First-principles data

## HgScO2F (space group Pmmm, orthorhombic)
HSE06 results
calculated direct band gap: 4.29 eV
crystal density: 5.64 g/cc
formation energy ΔEcp relative to the most competing phases: 48 meV/atom